First-principles data

Compound	Symmetry	System	Method	Remark	Basal-plane ρ_e-ph at room temperature [micro-ohm cm]	Phonon-limited resistivity along the c axis at room temperature [micro-ohm cm]	Electron-phonon interaction constant lambda	Electron mean free path (EMFP) at room temperature [nm]
scandium zirconium tantalum silicide (ScZr₄TaSi₄)	P4/m, #83	-	DFT (r2SCAN)	-	55.45	68.97	0.434	3.490
BaNiCu₂ intermetallic	R-3m, #166	-	DFT (r2SCAN)	-	9.331	38.97	0.229	10.83
Nb2BSb	P63/mmc	on the lattice of Nb2BAs	DFT-PBEsol	-	42.01	11.61	0.334	9.164
yttrium nickel nitride (Y₂NiN₂)	I4/mmm, #139	-	DFT-PBEsol	doubtful	50.98	17.85	0.130	16.16